CsNaTeCl6 (No. 149) / r2SCAN+rVV10 / E(VB) − E(VB−1): 0.83 eV
Y2Ni3RhAs4 (No. 115) / DFT (r2SCAN) / interband ε2 at 3 eV: 13 / interband ε2 at 5 eV: 9.1
Ti3Mo3Sb2 (No. 155) / DFT (r2SCAN) / mean net atomic charge of Ti from Bader analysis: 1.15 e / mean net atomic charge of Mo from Bader analysis: -0.40 e / mean net atomic charge of Sb from Bader analysis: -1.12 e
AlIr2O6 (P321) / DFT (r2SCAN) / elastic stiffness C11: 455 GPa / elastic stiffness C12: 193 GPa / elastic stiffness C13: 207 GPa / elastic stiffness C33: 293 GPa / elastic stiffness C44: 181 GPa / elastic stiffness C14: 0.0 GPa
YMg2 (No. 227) / DFT (r2SCAN) / Y 4d orbital occupancy per atom: 2.4 / centre of gravity of the occupied Y 4d states with respect to the Fermi energy: -1.16 eV
Sr2NiIr3As4 (No. 115) / DFT (r2SCAN) / Ni 3d orbital occupancy per atom: 9.0 / centre of gravity of the occupied Ni 3d states with respect to the Fermi energy: -1.76 eV / Ir 5d orbital occupancy per atom: 8.1 / centre of gravity of the occupied Ir 5d states with respect to the Fermi energy: -3.02 eV / As 4s orbital occupancy per atom: 1.7 / centre of gravity of the occupied As 4s states with respect to the Fermi energy: -12.03 eV
MnGaMoO6 (No. 102) / r2SCAN+U / calculated bandgap energy: 1.0 eV
Rb3MoH7 (No. 42) / DFT (r2SCAN) / cell volume per atom: 17 Å3/atom
NaPtTeO6 (No. 163) / DFT (r2SCAN) / cell volume per atom: 13 Å3/atom
Cs2Rb5O2Br3 (No. 139) / r2SCAN+rVV10 / average Bader volume of Cs: 41.6 Å^3 / average Bader volume of Rb: 28.2 Å^3 / average Bader volume of O: 19.5 Å^3 / average Bader volume of Br: 48.2 Å^3
BaSr3Mg8 (P3m1) / DFT (r2SCAN) / density of states at the Fermi level: 0.73 per eV per atom
HgAl2Po4 (No. 82) / hybrid DFT (HSE06) / calculated minimum direct band gap: 0.87 eV / calculated fundamental gap including spin–orbit effects: 0.00 eV